First-principles data

Au3In2Ag (C2/m), at 2 GPa by GGA-PBEsol -> density of states within about 0.2 eV of the Fermi level 0.276 states/eV per atom